{"formula": "Ca2Ge7O16", "sg": "P-4b2", "xc": "DFT-r2SCAN", "electronic band gap at the r2SCAN level without SOC [eV]": 3.85, "observed": "optical gap = 5.5 eV (powder, diffuse reflectance)"}
{"formula": "Cs2TeS4", "sg": "C2/m", "xc": "DFT-r2SCAN", "electronic band gap at the r2SCAN level without SOC [eV]": 1.64}
{"formula": "euclase (BeAlSiO4(OH))", "xc": "DFT-r2SCAN", "electronic band gap at the r2SCAN level without SOC [eV]": 6.35}
{"formula": "La6Al2GeS14", "sg": "P3", "xc": "DFT-r2SCAN", "electronic band gap at the r2SCAN level without SOC [eV]": 2.42}
{"formula": "ordered K1.5Li0.5SeO4", "sg": "P-3m1", "xc": "DFT-r2SCAN", "electronic band gap at the r2SCAN level without SOC [eV]": 4.70}
{"formula": "CuGaGeS4", "sg": "I-4", "xc": "DFT-r2SCAN", "electronic band gap at the r2SCAN level without SOC [eV]": 1.92}
{"formula": "CuMgInTe3", "sg": "Cm", "xc": "DFT-r2SCAN", "electronic band gap at the r2SCAN level without SOC [eV]": 0.88}
{"formula": "ScGaAl2S6", "sg": "C2/c", "xc": "DFT-r2SCAN", "electronic band gap at the r2SCAN level without SOC [eV]": 1.53}
{"formula": "Cs2TlCa2F7", "sg": "I4/mmm", "xc": "DFT-r2SCAN", "electronic band gap at the r2SCAN level without SOC [eV]": 5.60}
{"formula": "Na5AgP2", "sg": "P63/mmc", "xc": "DFT-r2SCAN", "electronic band gap at the r2SCAN level without SOC [eV]": 0.96}
{"formula": "anatase-type tin(IV) oxide", "xc": "DFT-r2SCAN", "electronic band gap at the r2SCAN level without SOC [eV]": 2.33, "observed": "SnO2 (P42/mnm): band gap = 3.7 eV (n-type)"}
{"formula": "RhSnTe", "sg": "P2_1/c", "xc": "DFT-r2SCAN", "electronic band gap at the r2SCAN level without SOC [eV]": 0.24}